Computed values

r2SCAN ΔSCF predicts that B on Si's site next to Se on Si's site in diamond cubic Si [Fd-3m] (charge +1, atom: B with 3 Si at 2.08 Å and 1 Se at 2.46 Å, part of the defect) (remark: such values missed their lab check, which had only other elements; one k-point can split like atoms by about 0.3 eV; less sure, as charge may have moved towards the hole) has a core-level B 1s binding-energy shift (relative to B on Si's site at charge -1) of 1.70 eV and a final-state (screening) part of the B 1s shift (relative to B on Si's site at charge -1) of -0.04 eV.
RPBE//r2SCAN+rVV10 predicts that the reaction In(CH3)3(g) → In(CH3)2* + CH3* (dissociative adsorption; In(CH3)2 goes to the N rest atom and CH3 to the Al adatom) at an adatom and the nearest rest atom (bare Al and bare N) on AlN(000-1)-(2×2)-Al_ad, clean surface (surface supercell of 1.00 nm²) (remark: not checked against measurements; other bonds change too) has a reaction energy (from the separated reactants to the product) of -3.61 eV.
ωB97M-V//PBE0-D3(BJ) predicts that the gas-phase reaction SiMe3(iBu) → SiHMe3 + Me2C=CH2 (remark: not checked against measurements) has a reaction enthalpy at 298 K of 107.2 kJ/mol, a Gibbs energy of reaction at 298 K and 1 bar of 59 kJ/mol, a Gibbs energy of reaction at 500 K and 1 bar of 25 kJ/mol and a Gibbs energy of reaction at 700 K and 1 bar of -10 kJ/mol.
a mean-field microkinetic model on r2SCAN+rVV10//rev-vdW-DF2 (worse than guessing on published processes) predicts that thermal ALD of Mo on Mo(110) from MoCl5, then AlH3(N(CH3)3) (doses: 10 Pa for 2 s then 100 Pa for 10 s, with 5 s purges) (remark: this model missed its lab check; some by-products' volatility is assumed; saturation is unsure, as dense layers rebuild the surface; no growth of Mo, with solid Mo2C favoured; that may be false, as this functional puts deposition too far uphill; the co-reactant alone keeps depositing its own metal) has a net Mo growth per cycle (100 °C) of 0.00 atoms/nm².
rev-vdW-DF2 gives the reaction of RuO<sub>4</sub> gas with 4 HCHO gas to form solid ruthenium, 4 CO<sub>2</sub>(g) and 4 H<sub>2</sub>(g) (remark: this method missed its lab check, putting depositions too far uphill) an electronic reaction energy of -7.82 eV, a reaction free energy with each gas at 1 bar (200 °C) of -9.61 eV, a reaction free energy with each gas at 1 bar (300 °C) of -9.90 eV and a reaction free energy with each gas at 1 bar (400 °C) of -10.20 eV.
HSE06 on r2SCAN geometries gives an O atom (bonded to 2 In and 1 Zn; 3.76 Å from the defect) at interstitial H (charge -1; as a hydroxyl; nearest metals Zn at 2.2 Å, Zn at 2.3 Å, In at 2.5 Å, Zn at 2.7 Å and Zn at 2.9 Å) in amorphous indium gallium zinc oxide with an atomic ratio of In:Ga:Zn = 1:1:4 (remark: such values missed their lab check; a learned potential made the glass; metals trap two of the electrons, and in HSE06 such forms are almost never as stable as charge +1; includes a lasting rearrangement of the glass) a quadrupole coupling C_Q of ¹⁷O of 4.72 MHz.
a collision-limit estimate on CCSD(T)//PBE0-D3(BJ) predicts that the gas-phase reaction PI → P + I (remark: not checked against measurements) has a log10 of an upper bound on the high-pressure rate constant in s⁻¹ (200 °C) of -7.1, a log10 of an upper bound on the high-pressure rate constant in s⁻¹ (300 °C) of -3.4 and a log10 of an upper bound on the high-pressure rate constant in s⁻¹ (400 °C) of -0.7.
r²SCAN predicts that an In atom (bonded to 5 O; 2.90 Å from the defect) at interstitial H (charge +1; as a hydroxyl; nearest metals Ga at 2.5 Å, In at 2.6 Å, In at 2.6 Å, Zn at 2.8 Å and In at 2.9 Å) in amorphous In-Ga-Zn oxide (In:Ga:Zn = 2:1:1) (remark: such values missed their lab check, which had only other elements; a learned potential made the glass) has a quadrupole coupling C_Q of ¹¹⁵In of 156 MHz and a field-gradient asymmetry η of 0.33.
CCSD(T)//ωB97X-D3(BJ) gives the gas-phase dissociative ionization e⁻ + Al(iPr)Cl → AlCl⁺ + iPr + 2 e⁻ (remark: not checked against measurements) a thermochemical threshold energy at 0 K of 10.29 eV.
binary-encounter-Bethe (BEB) theory on Hartree-Fock orbitals with an ωB97M-V threshold predicts that gaseous BaH2 (name: barium dihydride) (remark: not checked against measurements; too low, as an outer core shell is left out) has a peak total electron-impact ionization cross section of 7.81 Å² and an electron energy at the peak of the ionization cross section of 35 eV.
scalar-relativistic LDA predicts that the S–Se pair (neutral atoms, isolated) (vs. E<sub>cm</sub>, classical scattering on the repulsive part of V(r), lowest state found) (remark: not checked against measurements) has a momentum-transfer cross section (at 100 eV) of 3.61 Å², a momentum-transfer cross section (at 300 eV) of 2.11 Å², a momentum-transfer cross section (at 1000 eV) of 1.05 Å² and a momentum-transfer cross section (at 3000 eV) of 0.498 Å².
rev-vdW-DF2 gives the band of the O-H stretch of hydrogen-bonded OH bonded to Si (the higher in wavenumber of 2 such; one mode per cell) at the reacting site before the step O-H* + O-SiCl3* → (O)2SiCl2* + HCl (earlier: SiCl4 binds at O-H and loses Cl as HCl) on a-SiO<sub>2</sub> terminated by OH at an areal density of 4.1 nm⁻² (simulation cell of 1.5 nm²) (remark: one small patch, and a learned potential made the glass) a mean length of the stretching bonds of 0.977 Å.